Computed values

compound; case; theory; remark; energy cost of moving the O atom from the film into the electrode [eV]
a shorted capacitor of polar (Pca21) Hf0.5Zr0.5O2 (001) between ZrN(001) electrodes; 8 cation planes thick, ordered alloy, rock-salt ZrN strained to fit the film, abrupt single-domain model, polarization counted from cubic fluorite, polarized from bottom to top, with one O moved from the film's outermost layer into the electrode at the top interface, one per 53 Å², neutral cell; r2SCAN+rVV10; this method missed its lab check; 3.12
a shorted capacitor of polar (Pca21) ZrO2 (001) between O-ended RuO2(100) electrodes; 8 cation planes thick, rutile RuO2 strained to fit the film, abrupt single-domain model, polarization counted from cubic fluorite, polarized from bottom to top, with one O moved from the film's outermost layer into the electrode at the top interface, one per 80 Å², neutral cell; RPBE on r2SCAN+rVV10 geometries; "the same calculation in r2SCAN+rVV10 missed its lab check; an electrode reconstructed; an energy is sensitive to spin; the film's middle turned into the tetragonal phase"; 4.37
a shorted capacitor of polar (Pca21) ZrO2 (001) between Si-ended WSi2(001) electrodes; 8 cation planes thick, tetragonal WSi2 strained to fit the film, abrupt single-domain model, polarization counted from cubic fluorite, polarized from bottom to top, with one O moved from the film's outermost layer into the electrode at the top interface, one per 53 Å², neutral cell; r2SCAN+rVV10; this method missed its lab check; 4.20
orthorhombic (Pca2_1) Hf₀.₅Zr₀.₅O₂(001) ferroelectric capacitor with Au(111) electrodes at zero bias; 8 cation planes thick, ordered alloy, fcc Au strained to fit the film, abrupt single-domain model, polarization counted from cubic fluorite, polarized from bottom to top, with one O moved from the film's outermost layer into the electrode at the top interface, one per 79 Å², neutral cell; r2SCAN+rVV10; "this method missed its lab check; an electrode reconstructed; the defect may be spread over several sites"; 3.88
orthorhombic (Pca2_1) ZrO₂(001) ferroelectric capacitor with Ru(0001) electrodes at zero bias; 8 cation planes thick, hcp Ru strained to fit the film, abrupt single-domain model, polarization counted from cubic fluorite, polarized from bottom to top, with one O moved from the film's outermost layer into the electrode at the top interface, one per 80 Å², neutral cell; LDA on r2SCAN+rVV10 geometries; "the same calculation in r2SCAN+rVV10 missed its lab check; the electrode is strained by up to 5.5%; includes a slide or shear of the stack"; 3.94
a shorted capacitor of polar (Pca21) Hf0.5Zr0.5O2 (001) between O-ended RuO2(100) electrodes; 8 cation planes thick, ordered alloy, rutile RuO2 strained to fit the film, abrupt single-domain model, polarization counted from cubic fluorite, polarized from bottom to top, with one O moved from the film's outermost layer into the electrode at the top interface, one per 79 Å², neutral cell; PBEsol on r2SCAN+rVV10 geometries; "the same calculation in r2SCAN+rVV10 missed its lab check; the film became distorted at an interface"; 4.66
short-circuited IrO₂(100)/Pca2_1-ZrO₂(001)/IrO₂(100) heterostructure with each electrode terminated by its O plane; 8 cation planes thick, rutile IrO2 strained to fit the film, single domain, polarization counted from cubic fluorite, polarized from bottom to top, with one O moved from the film's outermost layer into the electrode at the top interface, one per 80 Å², neutral cell; RPBE on r2SCAN+rVV10 geometries; "the same calculation in r2SCAN+rVV10 missed its lab check; an electrode reconstructed; the film didn't stay uniform, so its phase and any polarization are only the starting ones"; 5.59
a shorted capacitor of polar (Pca21) Hf0.5Zr0.5O2 (001) between Ti-ended TiC(111) electrodes; 8 cation planes thick, ordered alloy, rock-salt TiC strained to fit the film, abrupt single-domain model, polarization counted from cubic fluorite, polarized from bottom to top, with one O moved from the film's outermost layer into the electrode at the top interface, one per 79 Å², neutral cell; LDA on r2SCAN+rVV10 geometries; "the same calculation in r2SCAN+rVV10 missed its lab check; an electrode reconstructed; the defect may be spread over several sites; the film became distorted at an interface"; 0.51